Simulation summary

[HSE06, intrinsic part, bands filled at 300 K] yttrium platinum hydride (YPtH3) (Pm-3m): intrinsic spin Hall conductivity calculated with HSE06 = 45 ħ/e S/cm, SHC for spin along the spin-current direction (HSE06) = 0 ħ/e S/cm